| Compound | Symmetry | Case | Functional | Result |
|---|---|---|---|---|
| tetragonal K3LiNb4O12 | P4mm, tetragonal | - | hybrid DFT (HSE06) | calculated energy gap including spin-orbit interaction 3.10 eV |
| monoclinic Hf11MoN16 | P2, monoclinic | - | HSEsol | calculated energy gap including spin-orbit interaction 0.83 eV; ρ_calc 12.98 g/cm3; energy above the convex hull of competing phases 106 meV/atom |
| Ca6La6AuGa17O6S36 | P1 | - | hybrid DFT (HSE06) | calculated energy gap including spin-orbit interaction 1.28 eV; ρ_calc 3.88 g/cm3; energy above the convex hull of competing phases 34 meV/atom |
| rhombohedral Cs2F24K6Rb6Si4Te3 | R-3m, rhombohedral | - | hybrid DFT (HSE06) | calculated energy gap including spin-orbit interaction 2.85 eV |
| GeSi11C12 | P3m1 | - | HSE06+D3 | calculated energy gap including spin-orbit interaction 3.07 eV; ρ_calc 3.57 g/cm3; energy above the convex hull of competing phases 30 meV/atom |
| rhombohedral Ga2O12PbSr3Ta2 | R-3, rhombohedral | - | hybrid DFT (HSE06) | calculated energy gap including spin-orbit interaction 4.93 eV |
| monoclinic Bi2O12SbSc3 | P2/c, monoclinic | gap: HSE06, wavelength: 589, thickness: 500 | HSE06 (with r²SCAN's spin-orbit coupling added) | calculated energy gap including spin-orbit interaction 2.95 eV; calculated difference between the minimum direct and fundamental band gaps including spin–orbit coupling 0.00 eV |
| triclinic Ge11O24Pd | P1, triclinic | - | r²SCANh | calculated energy gap including spin-orbit interaction 3.30 eV; ρ_calc 6.51 g/cm3; energy above the convex hull of competing phases 42 meV/atom |
| monoclinic Cs16PbSe24Th7 | Cm, monoclinic | - | hybrid DFT (HSE06) | calculated energy gap including spin-orbit interaction 1.27 eV; ρ_calc 5.25 g/cm3; energy above the convex hull of competing phases 30 meV/atom |
| triclinic Hf3O32Ti12W | P1, triclinic | - | hybrid DFT (HSE06) | calculated energy gap including spin-orbit interaction 1.52 eV; ρ_calc 5.87 g/cm3; energy above the convex hull of competing phases 51 meV/atom |
| rhombohedral Be6CuS14SnZn6 | R3, rhombohedral | - | r²SCANh | calculated energy gap including spin-orbit interaction 1.23 eV; ρ_calc 3.62 g/cm3; energy above the convex hull of competing phases 96 meV/atom |
| Sr12Ca4BiAs3Te10 | R3m | - | hybrid DFT (HSE06) | calculated energy gap including spin-orbit interaction 1.14 eV |
| monoclinic AgLi60Nb11O60 | P2/m, monoclinic | - | hybrid DFT (HSE06) | calculated energy gap including spin-orbit interaction 2.05 eV |
| trigonal Br18Cs6Mg5Ru | P-31m, trigonal | - | hybrid DFT (HSE06) | calculated energy gap including spin-orbit interaction 3.33 eV |
| tetragonal CuLi11Na4O32Si8Sr8 | I-4, tetragonal | - | hybrid DFT (HSE06) | calculated energy gap including spin-orbit interaction 4.07 eV |
| monoclinic Cd8GeMg8Te31Zn16 | Cm, monoclinic | - | HSEsol | calculated energy gap including spin-orbit interaction 1.33 eV; ρ_calc 5.28 g/cm3; energy above the convex hull of competing phases 50 meV/atom |
| triclinic La11Nb4O28Tl | P1, triclinic | - | hybrid DFT (HSE06) | calculated energy gap including spin-orbit interaction 3.65 eV; ρ_calc 6.39 g/cm3; energy above the convex hull of competing phases 20 meV/atom |
| monoclinic O48PdSi16Ti7 | P2, monoclinic | - | r²SCANh | calculated energy gap including spin-orbit interaction 2.62 eV; ρ_calc 3.26 g/cm3; energy above the convex hull of competing phases 89 meV/atom |
| triclinic Ag15AtB16O32 | P1, triclinic | - | r²SCANh | calculated energy gap including spin-orbit interaction 2.49 eV; ρ_calc 4.40 g/cm3; energy above the convex hull of competing phases 79 meV/atom |
| monoclinic As12Ga23P11Si2 | Cm, monoclinic | - | hybrid DFT (HSE06) | calculated energy gap including spin-orbit interaction 1.40 eV; ρ_calc 4.64 g/cm3; energy above the convex hull of competing phases 26 meV/atom |
| triclinic As8Ga9N | P1, triclinic | - | hybrid DFT (HSE06) | calculated energy gap including spin-orbit interaction 0.67 eV |
| triclinic Ge6IrO24SbZn8 | P-1, triclinic | - | r²SCANh | calculated energy gap including spin-orbit interaction 1.48 eV; ρ_calc 7.24 g/cm3; energy above the convex hull of competing phases 122 meV/atom |
| triclinic AsBi3Ge5O18Pb | P1, triclinic | - | hybrid DFT (HSE06) | calculated energy gap including spin-orbit interaction 2.97 eV; ρ_calc 5.91 g/cm3; energy above the convex hull of competing phases 37 meV/atom |
| triclinic Ga24In7IrO48 | P1, triclinic | - | hybrid DFT (HSE06) | calculated energy gap including spin-orbit interaction 1.63 eV; ρ_calc 6.30 g/cm3; energy above the convex hull of competing phases 15 meV/atom |
| orthorhombic Ca15O16Os | Cmcm, orthorhombic | - | hybrid DFT (HSE06) | calculated energy gap including spin-orbit interaction 2.92 eV |
| tetragonal Ge2Hf5O20Si3 | I-4, tetragonal | - | hybrid DFT (HSE06) | calculated energy gap including spin-orbit interaction 7.00 eV |
| triclinic AgCu3In4Te8 | P1, triclinic | - | hybrid DFT (HSE06) | calculated energy gap including spin-orbit interaction 0.75 eV |
| triclinic Ba24Mo7O48Se | P-1, triclinic | - | r²SCANh | calculated energy gap including spin-orbit interaction 3.43 eV; ρ_calc 6.01 g/cm3; energy above the convex hull of competing phases 24 meV/atom |
| monoclinic Ag12Mg5PdSe24Si6 | C2, monoclinic | - | HSEsol | calculated energy gap including spin-orbit interaction 0.74 eV; ρ_calc 5.10 g/cm3; energy above the convex hull of competing phases 50 meV/atom |
| triclinic F8H16HgIn5O16PbTl | P-1, triclinic | - | HSE06+D3 | calculated energy gap including spin-orbit interaction 2.69 eV; ρ_calc 5.24 g/cm3; energy above the convex hull of competing phases 39 meV/atom |
| monoclinic CN16O23UZr23 | Pm, monoclinic | - | r²SCANh | calculated energy gap including spin-orbit interaction 2.42 eV; ρ_calc 5.32 g/cm3; energy above the convex hull of competing phases 47 meV/atom |
| monoclinic AlGa2O12Sb2Ta | P2/c, monoclinic | - | hybrid DFT (HSE06) | calculated energy gap including spin-orbit interaction 3.81 eV |